Q: What does r2SCAN with semicore states give for an O atom (bonded to 2 In and 1 Ga at 1.86 to 2.09 Å) in amorphous In-Ga-Zn oxide (In:Ga:Zn = 2:3:1) (defect-free, quenched sample 5) (remark: such values missed their lab check; a learned potential made the glass)?
A: The quadrupole coupling C_Q of ¹⁷O is 5.83 MHz.

Task: estimate the r²SCAN result for an O atom (bonded to 2 Ga and 1 Zn; to 1 In, 2 Ga and 1 Zn without the defect; 2.76 Å from the defect) at interstitial H (charge -1; as a hydroxyl; nearest metals Ga at 2.4 Å, Ga at 2.4 Å, In at 2.8 Å, Ga at 2.9 Å and Ga at 3.0 Å) in amorphous In-Ga-Zn oxide (In:Ga:Zn = 1:2:1) (remark: such values missed their lab check; a learned potential made the glass; it may ionize in a larger cell; metals trap two of the electrons, and in HSE06 such forms are almost never as stable as charge +1; includes a lasting rearrangement of the glass).
Answer: quadrupole coupling C_Q of ¹⁷O 5.08 MHz and field-gradient asymmetry η 0.35

Q: What does LAK on r2SCAN geometries give for an O atom (bonded to 2 Ga; 3.13 Å from the defect) at an O vacancy holding one H (charge -1; as H on metal; the missing O was bonded to 3 Ga; nearest metals Ga at 1.5 Å, Ga at 1.8 Å, Ga at 2.2 Å, Ga at 3.3 Å and Ga at 3.4 Å) in a-Ga2O3 (remark: such values missed their lab check; a learned potential made the glass; metals trap two of the electrons)?
A: The quadrupole coupling C_Q of ¹⁷O is 5.31 MHz.

Task: estimate the LAK on r2SCAN geometries result for an O atom (neighbours In at 2.19 Å (which has 6 O), In at 2.20 Å (5 O), In at 2.25 Å (6 O), In at 2.30 Å (6 O); 2.02 Å from the defect) at an O vacancy (charge +2; the missing O was bonded to 2 In and 2 Ga; nearest metals Ga at 2.3 Å, Ga at 2.3 Å, In at 2.4 Å, In at 2.4 Å and In at 3.6 Å) in amorphous oxide of In and Ga in the atomic ratio 2:1 (remark: such values missed their lab check; a learned potential made the glass).
Answer: quadrupole coupling C_Q of ¹⁷O 3.21 MHz and field-gradient asymmetry η 0.83